Simulation summary

* single Mo atom adsorbed at the B step edge (triangular microfacet) of Ti(0001): GGA-PBEsol (remark: the same calculation in r2SCAN+rVV10 missed its lab check on barriers; the adatom is metastable, as it's lower once it enters or rearranges the surface; it may sink or react before it hops; a lower route may have been missed; the program warned about an electronic state) E_hop for descent over the step (from the upper edge) 1.892 eV